Simulation summary

Crystal & Symmetry & System & Method & Remark & ²⁹Si isotropic hyperfine coupling constant [MHz] & Axial component b of the ²⁹Si hyperfine tensor (A∥ = a + 2b) [MHz] \\
\hline
diamond cubic Si & Fd-3m & Al on Si's site next to a vacancy of Si, charge -1, spin 1, about D3d symmetry, nucleus: Si with 4 Si at 2.34 to 2.36 Å, 2.35 Å from the atom with the most spin, mean of 12 alike & PBEsol on HSE06 geometries & the ground state is unsure; the isotropic part lacks core polarization & -3.08 & -1.25 \\